[mBEEF] Ag₂AlBSe₄ (I4̄), (100) facet, 14.4 Å film: ionization potential = 5.93 eV
[DFT-PBEsol] Hg2ZnTe3 (P3m1), (11-20) surface, 9.0 Å film: ionization potential = 5.01 eV
[DFT-r2SCAN] YAsSe (Pnma), (010) surface, 7.7 Å film: ionization potential = 4.98 eV
[HSE06@PBE] Rh2O3(II)-type diindium trioxide, (010) facet, 5.5 Å film: ionization potential = 7.56 eV [measured: In2O3 (Ia-3): ionisation energy 8.15 eV]
[DFT-HSE06] Pb₂HgF₆ (Immm), (100) facet, 8.2 Å film: ionization potential = 7.33 eV
[vdW-DF-cx] Rb₂AgNbS₄, slab model of the (010) surface, about 14 Å thick, with Te for the outermost S: ionization potential = 4.66 eV
[HISS] ordered MgGe₀.₅Si₀.₅O₃ (P2₁/c), (010) facet, 7.6 Å film: ionization potential = 8.12 eV
[DFT (LDA)] NbGaF6 (Fm-3m), (001) surface, 4.5 Å film: ionization potential = 8.53 eV
[DFT-HSE06] bismuth orthoborate (P2₁/c), (100) facet, 12.4 Å film: ionization potential = 6.51 eV
[DFT-HSE06] Tl₂ZnF₄ (I4/mmm), (001) facet, 13.8 Å film: ionization potential = 6.77 eV
[DFT-HSE06] Rb2CdSbH (P21/m), (010) surface, 7.1 Å film: ionization potential = 3.09 eV
[DFT (LDA)] AgBi2S3Cl (P21/m), (010) surface, 9.9 Å film: ionization potential = 5.32 eV
[DFT-r2SCAN] CuPt-ordered InGaSb2 (R3m), (11-20) surface, 4.5 Å film: ionization potential = 5.05 eV
[DFT-PBEsol] ordered Ba₀.₅Sr₀.₅WO₄ (I4̄m2), (100) facet, 3.9 Å film: ionization potential = 7.11 eV
[DFT-HSE06] BaHfAs₂ (R3̄m), (112̄0) facet, 8.0 Å film: ionization potential = 3.64 eV
[rev-vdW-DF2] SrAlSiH, slab model of the (112̄0) surface, about 8 Å thick, with Br for the outermost H: ionization potential = 4.57 eV